According to LDA, a (100) film of Zr3Ta2C5 (about 14 Å thick ({211} on the underlying cubic axes)) has a work function of 4.80 eV.
At the LDA level, sodium thallium manganese chloride (NaTl2MnCl6) (space group I4/m, No. 87) shows a largest spin moment on one atom of 3.670 μB.